First-principles data

Within SevenNet-l3i5 (machine-learned potential), monoclinic InLa₂O₆Sc (C2/m, #12) (remark: without LO-TO splitting) is found to have a maximum zone-center phonon frequency (no LO-TO splitting) of 637 1/cm.

zinc-blende GeSi (F4̄3m, #216) was studied in DFT (LDA) (remark: doubtful: it includes the strain energy of another functional's geometry), where its total energy with respect to the P4322-ordered phase equals 3.412 meV per atom.